Calculated properties

Compound & Symmetry & Theory & Result \\
\hline
CuGeP & Cc & r2SCAN+rVV10 & net spin moment 0.00 Bohr magnetons per atom \\
SrY$_{2}$ZnO$_{5}$ (strontium yttrium zinc oxide) & P2$_{1}$/m, No. 11 & r2SCAN+rVV10 & density 5.33 g/cm3; energy relative to the most stable decomposition products 39 meV per atom; energy of cohesion 6.15 eV atom⁻¹ \\